Computed values

## monoclinic HfO2 [P21/c], Sc on Hf's site next to W on Hf's site, in its lowest form at each charge
HSE06 results
remark: the supercell may bias an open shell's anisotropy; not checked against measurements
change in formation energy at a hydrostatic volume change of -1.5% (charge 0): -89 meV
change in formation energy at a hydrostatic volume change of +1.5% (charge 0): 92 meV
change in formation energy at -2% biaxial strain in the (001) plane (charge 0): -211 meV
change in formation energy at +2% biaxial strain in the (001) plane (charge 0): 160 meV
change in formation energy at -1% strain under uniaxial stress along [100] (charge 0): -28 meV
change in formation energy at +1% strain under uniaxial stress along [100] (charge 0): 29 meV